Simulation summary

Q: What does r2SCAN+rVV10 give for BaMg2Bi2 (0001) deposited on Mg2V2O7 (001)?
A: The work of separation W_sep is 0.77 J/m², the shortest interfacial contact distance is 2.00 Å and the interface dipole is -0.40 eV.

Q: What does r2SCAN+rVV10 give for Bi12SiO20 (100) deposited on cubic GaN (100)?
A: The work of separation W_sep is 2.86 J/m², the shortest interfacial contact distance is 1.84 Å and the interface dipole is -3.77 eV.

Q: What does r2SCAN+rVV10 give for Cr2AlC (0001) deposited on SrV2O6 (100) (remark: this method failed a lab check: work of separation)?
A: The work of separation W_sep is 1.09 J/m².

Task: estimate the r2SCAN+rVV10 result for hexagonal NbN (10-10) deposited on TaC (100).
Answer: work of separation W_sep 1.15 J/m², shortest interfacial contact distance 2.18 Å and V_CPD 1.79 eV

Task: estimate the r2SCAN+rVV10 result for P63/mmc V2GaC(0001) on Fm-3m Au(111).
Answer: work of separation W_sep 4.44 J/m², shortest interfacial contact distance 2.75 Å and V_CPD -0.39 eV

Q: What does r2SCAN+rVV10 give for Zn(0001) on Si2N2O(110) (sinoite structure) (remark: this method failed its lab check)?
A: The work of separation W_sep is 1.11 J/m², the adhesion work (no more than twice the surface energy of the metal) is 1.11 J/m² and the equilibrium wetting angle θeq is 23 deg.

Q: What does r2SCAN+rVV10 give for ScSe (100) deposited on CoSi2 (111)?
A: The work of separation W_sep is 1.82 J/m², the shortest interfacial contact distance is 2.59 Å and the V_CPD is -2.10 eV.

Task: estimate the r2SCAN+rVV10 result for P-421c Pd4S(100) on Pnma Ba3GeO(010) (remark: this method failed a lab check: work of separation).
Answer: work of separation W_sep 1.95 J/m²

Task: estimate the r2SCAN+rVV10 result for R-3c Ti2O3(01-12) on Pm-3m CoAl(110).
Answer: work of separation W_sep 1.90 J/m², shortest interfacial contact distance 1.94 Å and V_CPD -1.97 eV

Task: estimate the r2SCAN+rVV10 result for NiAl (110)/C (111) (diamond type) (remark: this method failed its lab check).
Answer: work of separation W_sep 1.17 J/m², adhesion work (no more than twice the surface energy of the metal) 1.17 J/m² and equilibrium wetting angle θeq 115 deg

Task: estimate the r2SCAN+rVV10 result for Fd-3m LiZn(100) on Pm-3m ZrRh3(100).
Answer: work of separation W_sep 3.32 J/m², shortest interfacial contact distance 2.48 Å and V_CPD -1.42 eV

Task: estimate the r2SCAN+rVV10 result for InP (110) deposited on cubic CdSe (110), lattice match 2.
Answer: ideal work of separation 0.58 J/m², shortest interfacial contact distance 2.33 Å and interface dipole -0.05 eV

Task: estimate the r2SCAN+rVV10 result for Zr3AlN (021) deposited on NdN (100) (remark: this method failed a lab check: work of separation).
Answer: work of separation W_sep 2.02 J/m²

Q: What does r2SCAN+rVV10 give for Cu (111)/HfO2 (111) (baddeleyite type) (remark: this method failed a lab check: a work of adhesion's change between two substrates)?
A: The work of separation W_sep is 1.00 J/m², the adhesion work (no more than twice the surface energy of the metal) is 1.00 J/m² and the equilibrium wetting angle θeq is 118 deg.

Q: What does r2SCAN+rVV10 give for AlAs (110) deposited on CrBr3 (0001)?
A: The work of separation W_sep is 0.18 J/m², the shortest interfacial contact distance is 3.58 Å and the interface dipole is -0.03 eV.

Q: What does r2SCAN+rVV10 give for P4/mbm Nb3Si2(110) on Cmc21 Al4CO4(110) (remark: this method failed a lab check: work of separation)?
A: The work of separation W_sep is 1.66 J/m².